Simulation summary

r2SCAN+rVV10 run on AlN (11-20) (P63mc) deposited on Al (111) (Fm-3m) (remark: this method missed its lab check) finished: high-frequency relative permittivity ε∞ of the film normal to the interface = 4.20
r2SCAN+rVV10 run on Fm-3m HfO2(111), distorted by relaxation, on Fm-3m NbN(100) (remark: this method missed its lab check) finished: high-frequency relative permittivity ε∞ of the film normal to the interface = 4.85
r2SCAN+rVV10 run on P42/nmc ZrO2(100), distorted by relaxation, on Fm-3m Au(110) (remark: this method missed its lab check) finished: high-frequency relative permittivity ε∞ of the film normal to the interface = 5.27
r2SCAN+rVV10 run on BaZrO3 (100) (Pm-3m) (distorted by relaxation) deposited on Pt (100) (Fm-3m) (remark: this method missed its lab check) finished: high-frequency relative permittivity ε∞ of the film normal to the interface = 4.51
r2SCAN+rVV10 run on Y2SiO5 (20-1) (C2/c) deposited on CoSi2 (111) (Fm-3m) (remark: this method missed its lab check) finished: high-frequency relative permittivity ε∞ of the film normal to the interface = 3.34
r2SCAN+rVV10 run on amorphous GeO2 on Ge(001), slab 2 of 3 (remark: not checked against measurements) finished: high-frequency relative permittivity ε∞ of the film normal to the interface = 2.79
r2SCAN+rVV10 run on LaOBr (001) (P4/nmm) deposited on Ag (100) (Fm-3m) (remark: carriers leaked into the film; this method missed its lab check) finished: high-frequency relative permittivity ε∞ of the film normal to the interface = 4.27
r2SCAN+rVV10 run on MgAl2O4 (100) (Fd-3m) deposited on VN (100) (Fm-3m) (remark: this method missed its lab check) finished: high-frequency relative permittivity ε∞ of the film normal to the interface = 2.94
r2SCAN+rVV10 run on LaOF (001) (P4/nmm) deposited on MoN (10-10) (P63mc) (remark: this method missed its lab check) finished: high-frequency relative permittivity ε∞ of the film normal to the interface = 3.15
r2SCAN+rVV10 run on Y2SiO5 (20-1) (C2/c) deposited on Nb (110) (Im-3m) (remark: this method missed its lab check) finished: high-frequency relative permittivity ε∞ of the film normal to the interface = 3.35
r2SCAN+rVV10 run on LaOCl (001) (P4/nmm) deposited on W (100) (Im-3m) (remark: carriers leaked into the film; this method missed its lab check) finished: high-frequency relative permittivity ε∞ of the film normal to the interface = 3.95
r2SCAN+rVV10 run on La2O3 (0001) (P-3m1) deposited on Au (100) (Fm-3m) (remark: this method missed its lab check) finished: high-frequency relative permittivity ε∞ of the film normal to the interface = 4.42
r2SCAN+rVV10 run on HfO2 (111) (Fm-3m) (distorted by relaxation) deposited on 1L-InSe (remark: this method missed its lab check) finished: high-frequency relative permittivity ε∞ of the film normal to the interface = 4.77
r2SCAN+rVV10 run on HfO2 (001) (P42/nmc) deposited on WC (10-10) (P-6m2) (remark: this method missed its lab check) finished: high-frequency relative permittivity ε∞ of the film normal to the interface = 4.45
r2SCAN+rVV10 run on LaOF (001) (P4/nmm) deposited on Fe (100) (Im-3m) (remark: this method missed its lab check) finished: high-frequency relative permittivity ε∞ of the film normal to the interface = 3.15
r2SCAN+rVV10 run on LaLuO3 (100) (Pnma) deposited on NiAl (110) (Pm-3m) (remark: this method missed its lab check) finished: high-frequency relative permittivity ε∞ of the film normal to the interface = 4.44
r2SCAN+rVV10 run on ZrO2 (001) (P42/nmc) deposited on Nb (100) (Im-3m) (remark: this method missed its lab check) finished: high-frequency relative permittivity ε∞ of the film normal to the interface = 4.70
r2SCAN+rVV10 run on La2O3 (0001) (P-3m1) deposited on 1L-WSe2 (remark: this method missed its lab check) finished: high-frequency relative permittivity ε∞ of the film normal to the interface = 4.42
r2SCAN+rVV10 run on BiOCl (001) (P4/nmm) deposited on WC (10-10) (P-6m2) (remark: this method missed its lab check) finished: high-frequency relative permittivity ε∞ of the film normal to the interface = 4.77
r2SCAN+rVV10 run on SiO2 (001) (P41212) deposited on Ta (100) (Im-3m) (remark: this method missed its lab check) finished: high-frequency relative permittivity ε∞ of the film normal to the interface = 2.24
r2SCAN+rVV10 run on HfZrO4 (001) (P-1) deposited on Nb (100) (Im-3m) (remark: this method missed its lab check) finished: high-frequency relative permittivity ε∞ of the film normal to the interface = 4.52
r2SCAN+rVV10 run on MgAl2O4 (100) (Fd-3m) deposited on Ni (100) (Fm-3m) (remark: this method missed its lab check) finished: high-frequency relative permittivity ε∞ of the film normal to the interface = 2.94
r2SCAN+rVV10 run on BaF2 (111) (Fm-3m) deposited on Co (0001) (P63/mmc) (remark: this method missed its lab check) finished: high-frequency relative permittivity ε∞ of the film normal to the interface = 2.30
r2SCAN+rVV10 run on ZrO2 (001) (P42/nmc) deposited on W (100) (Im-3m) (remark: this method missed its lab check) finished: high-frequency relative permittivity ε∞ of the film normal to the interface = 4.69
r2SCAN+rVV10 run on Y2O3 (110) (Ia-3) deposited on W (110) (Im-3m) (remark: this method missed its lab check) finished: high-frequency relative permittivity ε∞ of the film normal to the interface = 3.78
r2SCAN+rVV10 run on BeO (11-20) (P63mc) deposited on W (100) (Im-3m) (remark: this method missed its lab check) finished: high-frequency relative permittivity ε∞ of the film normal to the interface = 2.95
r2SCAN+rVV10 run on SrF2 (110) (Fm-3m) deposited on Nb (110) (Im-3m) (remark: this method missed its lab check) finished: high-frequency relative permittivity ε∞ of the film normal to the interface = 2.18
r2SCAN+rVV10 run on Si2N2O (010) (Cmc21) deposited on Ta (100) (Im-3m) (remark: this method missed its lab check) finished: high-frequency relative permittivity ε∞ of the film normal to the interface = 3.27
r2SCAN+rVV10 run on YScO3 (001) (Pnma) deposited on Fe (110) (Im-3m) (remark: this method missed its lab check) finished: high-frequency relative permittivity ε∞ of the film normal to the interface = 4.44
r2SCAN+rVV10 run on MgO (100) (Fm-3m) deposited on W (100) (Im-3m) (remark: this method missed its lab check) finished: high-frequency relative permittivity ε∞ of the film normal to the interface = 3.02
r2SCAN+rVV10 run on I-42m Zr3GeO8(001) on Fm-3m TiC(100) (remark: this method missed its lab check) finished: high-frequency relative permittivity ε∞ of the film normal to the interface = 4.55
r2SCAN+rVV10 run on CaZrO3 (010) (Pnma) deposited on Pd (100) (Fm-3m) (remark: this method missed its lab check) finished: high-frequency relative permittivity ε∞ of the film normal to the interface = 4.23